Simulation summary

Zr2CoNi (P21/m, No. 11) was studied in DFT (r2SCAN), where its ΔEf equals -0.34 eV/atom.